Computed values

crystal	space group	system	functional	remark	result
O vacancy with added N near the amorphous HfO2/amorphous SiO2 interface	-	2.0 Å deep in a-HfO2, measured from interface 1	HISS	one site in one model; the defect moves or rebonds away from this site; a lower structure may be missing; not checked against measurements	binding energy of N relative to a free N atom (positive if bound), charge state +2 before and after binding 1.06 eV; nitrogen binding energy (positive when bound, relative to the free atom) for a midgap Fermi level in amorphous HfO2 4.52 eV
amorphous 1:2:1 indium-gallium-zinc oxide	-	O atom (bonded to 2 In, 1 Ga and 1 Zn; to 1 In, 1 Ga and 1 Zn without the defect; 3.95 Å from the defect) at an O vacancy (charge +2; the missing O was bonded to 1 In, 1 Ga and 1 Zn; nearest metals Ga at 1.9 Å, Zn at 2.1 Å, In at 3.0 Å, In at 3.1 Å and In at 3.4 Å)	r2SCAN	such values missed their lab check; a learned potential made the glass; the structure isn't a minimum in HSE06; includes a lasting rearrangement of the glass	C_Q(¹⁷O) 3.47 MHz; quadrupolar asymmetry parameter ηQ 0.52
In substituting for one Si atom in the top layer of Si/Ti-terminated TiSi(210)	-	in the b < c < a setting	rev-vdW-DF2	-	In height above the topmost atoms of the clean surface 0.49 Å; deviation of the indium atom from the regular lattice position 0.49 Å; nearest-neighbor In–Si distance 2.63 Å; nearest-neighbor In–Ti distance 2.75 Å; net Bader charge of In -0.61 e; maximum displacement of the host atoms 0.15 Å
Cl/Ge(100) at a coverage of 3.1 nm⁻² (substrate initially bare with p(2×2) buckled dimers)	-	recoil ejection of Cl from the surface, outward normal impulse on an outermost chlorine atom bound to 1 surface germanium atom, recoil energy 4.041 eV, one trajectory in a 1.28 nm² simulation cell at 0 K	r²SCAN molecular dynamics	-	perpendicular kinetic energy E⊥ of Cl at 13.14 fs 3.05 eV; perpendicular kinetic energy E⊥ of Cl at 25 fs 2.10 eV; perpendicular kinetic energy E⊥ of Cl at 42.73 fs 1.22 eV; perpendicular kinetic energy E⊥ of Cl at 65.66 fs 0.73 eV; perpendicular kinetic energy E⊥ of Cl at 92.35 fs 0.52 eV
2H-WS2 (P63/mmc) substitutionally doped with tellurium to 7.7×10²⁰ cm⁻³ (2.08% of the sulfur sites)	-	layered bulk, neutral dopants in a periodic supercell, undoped r2SCAN+rVV10 lattice parameters, without SOC	r²SCAN on r²SCAN+rVV10 geometries	not checked against measurements	VBM shift upon doping, with host-core alignment 0.007 eV; Bloch character retained by the valence band edge 99 %; Te character of the VBM 0.6 %; shift of the conduction band minimum on doping, referenced to the host atomic cores -0.027 eV; CBM spectral weight 98 %; Te contribution to the conduction band minimum 2.0 %
decomposition of surface-bound HCOOH to surface-bound HCOO and H on Mo(321) with 3.0 coadsorbed (CH3)3CN per nm²	-	in-plane cell area 1.67 nm²	RPBE//rev-vdW-DF2	the layer rearranges into a higher form than its reference, and a lower one may exist; the layer has a lower arrangement that the search missed; counts from the reactant's rearranged layer; the search may have missed a lower arrangement of the layer	reverse activation energy relative to the separately adsorbed products 2.65 eV
amorphous In-Ga-Zn oxide (In:Ga:Zn = 1:4:1)	-	Zn atom (bonded to 4 O at 1.90 to 2.06 Å), defect-free, quenched sample 4	HSE06 on r²SCAN geometries	such values missed their lab check; a learned potential made the glass	electric quadrupole interaction constant C_Q(⁶⁷Zn) 22.1 MHz
short-circuited TaN(110)/Hf0.5Zr0.5O2(001)/TaN(110) capacitor with a ferroelectric Pca2_1 film	-	abrupt monodomain MFM stack, ordered alloy of 8 cation layers, rs-TaN strained to the ferroelectric's lattice, P with respect to cubic fluorite	LDA on r²SCAN+rVV10 geometries	not checked against measurements	internal electric field along the film normal (positive along the polarization) -4.2 MV/cm
O_i near the a-Al2O3/a-InGaZnO4 interface	-	1.5 Å into the amorphous InGaZnO4 from interface 2, bonded to 1 In + 2 O at charge +2, bonded to 1 Al + 1 Ga + 1 In + 1 Zn at charge -2	HSE06	one site in one model; its depth differs with its charge	M_tot (spin) for charge state -2 0.00 Bohr magnetons; shortest bond length of the O atom, to Al, charge state -2 1.848 Å; IAO charge of the O atom, charge state -2 -0.88 e
aqueous oxidation of the Si-Si bond of SiH(OH)-SiH2 in the ring SiH(OH)(SiH2)3 (a cluster model of amorphous silicon) by H2O2	-	multistep oxidation in 1 M etchant with 3 extra explicit solvent waters	ωB97M-V/SMD//B3LYP-D4	this method missed its lab check	gas-phase electronic contribution to ΔG‡ at 25 °C -12.4 kJ/mol; implicit solvation contribution to the free energy barrier at 25 °C 38.1 kJ/mol; ΔZPE‡ at 25 °C -2.1 kJ/mol; thermal enthalpy contribution to ΔG‡ at 25 °C -3.1 kJ/mol; -TΔS term in the Gibbs free energy barrier at 25 °C 59.2 kJ/mol
the aqueous cleavage of the Si-H bond of SiH3-H by water (helped by NH3)	-	3 further explicit waters, etchant at 1 mol/L, associative path	LC-ωPBE-D3(BJ)/SMD//B3LYP-D4	this method missed its lab check; rough, as its top isn't a saddle	overall free-energy barrier ΔG‡ (25 °C, largest climb from the reactants or any earlier minimum) 94.3 kJ/mol; log10 of the Eyring rate constant per bond (s⁻¹) at 25 °C and 1 M etchant -3.7
the reaction RhCl(CO)2* → RhCl(CO)* + CO* on Rh(211) precovered with 3.7 Si per nm²	-	1.07 nm² cell	rev-vdW-DF2	this method missed its lab check on clean surfaces' barriers; a bond is so stretched that an adsorbate may be little more than its pieces; a ligand is bound by another atom than usual; an adsorbed state may be short-lived; it may split as it lands	ETS − EIS, with the adsorbed reactant as initial state 0.03 eV
formation of CoH(CH3)Cl2 from CoCl2 and CH4 by gas-phase oxidative addition	-	-	PBE0-D3(BJ)//ωB97X-D3(BJ)	the same calculation in ωB97M-V missed its lab check on activation energies	enthalpic barrier at 298 K from infinitely separated reactants along the doublet reaction path 217.3 kJ/mol
O4 Si1 Zr1	I4_1/amd	substitutional K impurity at the Si site (K(Si))	r2SCAN	-	local magnetic moment on the K atom in charge state +2, within its PAW sphere 0.00 Bohr magnetons; local magnetic moment on the K atom in charge state 0, within its PAW sphere 0.00 Bohr magnetons
amorphous Al2O3 on β-Ga2O3(-201)	-	O atom (bonded to 3 Ga at 1.86 to 1.96 Å; 3.0 Å from the defect's centre; 3.1 Å into the β-Ga2O3 from the interface) at an O vacancy (charge 0; 3.1 Å into the β-Ga2O3 from the interface) in a stack	r²SCAN ΔSCF on HSE06 geometries	atoms' shifts narrowly missed their lab check; one small model of the interface; the glass has partly ordered	O 1s core-level shift (CLS) relative to the mean line inside the defect-free β-Ga2O3 -0.28 eV
atomic N adsorbed on α-cristobalite SiO2(101) with 4.9 Cl per nm²	-	coverage 0.61 per nm², reacted: NCl (with Cl from the surface, on Si)	rev-vdW-DF2//r²SCAN+rVV10	not checked against measurements; other products may be lower	adsorption energy with surface reaction, referenced to the gas-phase molecule (exothermic negative) -1.83 eV
antipolar orthorhombic (Pbca) HfO2 with Al on 6.25% of the cation sites and Ta on 6.25% of the cation sites	-	clamped to the polar phase's (001) plane at -2% biaxial strain, in its own lowest orientation, one quasi-random Hf28Al2Ta2O64 cell	r²SCAN+rVV10	-	unit-cell volume per cation site 32.47 Å³; average in-plane stress (positive = tensile, negative = compressive) 1.4 GPa
pristine iridium (111) substrate	-	C atom (in CO; bonded to O, and to Ir of the surface) of reacted Co(CO)3(NO) (split into C2CoNO3 (on Ir) and CO (on Ir)), adsorption density 0.98 nm⁻²	r²SCAN ΔSCF on r²SCAN+rVV10 geometries	its lab check passed, but had no case like this; other products may be lower	BE(C 1s) relative to the Fermi edge with single-line experimental calibration 286.15 eV
amorphous TiB2 with one Ti atom replaced by V	-	averaged over the different sites	RPBE on r²SCAN geometries	not checked against measurements; a learned potential made the glass	substitutional formation energy referenced to bulk V and bulk Ti 0.47 eV
near-interface N dangling bond back-bonded to two Si and one Ga for Si3N4 on polar GaN faces	-	1.3 Å into the amorphous Si3N4 from interface 1, the Ga face, (0001), of GaN against Si3N4, Fermi level at the VBM of GaN, against H2 molecules	r2SCAN	one site in one model; not checked against measurements	formation energy of the defect in charge state +1 relative to the same site passivated by hydrogen 1.76 eV; formation energy of the defect in charge state -1 relative to the same site passivated by hydrogen 2.65 eV
monoclinic ZrO2	P21/c	Cl on O's site next to Si on Zr's site, charge -1, on the O site with 3 Zr at 2.05 to 2.16 Å, atom: Zr with 6 O at 2.09 to 2.33 Å and 1 Cl at 2.76 Å, 2.8 Å from the defect	PBEsol ΔSCF on r²SCAN geometries	such values missed their lab check, which had only other elements	Zr 3d core-level binding energy shift from the defect-free crystal -0.43 eV
otherwise clean GaAs(111)B-2×2	-	reaction C(CH3)3* → H* + CH2C(CH3)2(g) (β-hydride elimination; the group's β H atom goes to the As atom that bore the alkyl) at two atoms of one trimer (As-C(CH3)3 and bare As), A = 1.66 nm² per surface cell	HSE06-D3(BJ)//r²SCAN+rVV10	not checked against measurements; other bonds change too	product desorption energy 0.43 eV
gas-phase reaction Zr(tBu)(OMe)3 → Zr(OMe)3 + tBu	-	-	a collision-limit estimate on PBE0-D3(BJ)	not checked against measurements	upper limit of log10 k∞ (k∞ in s⁻¹) at 300 °C -1.2; upper limit of log10 k∞ (k∞ in s⁻¹) at 400 °C 2.0
V2N	P-31m	Mg on V's site	RPBE on r²SCAN geometries	not checked against measurements	dissolution energy of Mg with elemental bulk Mg and V as reference states 1.60 eV